DFT results

* BAs in F-43m, under a constant hydrostatic tension of 2 GPa, in shear on (111) along [11-2], other stresses relaxed, stress and strain counted from the hydrostatic state: DFT-r2SCAN smallest boron–arsenic separation at maximum stress between atoms that were neighbours at zero strain 2.04 Å, length of the longest original B–As bond at the stress maximum 2.24 Å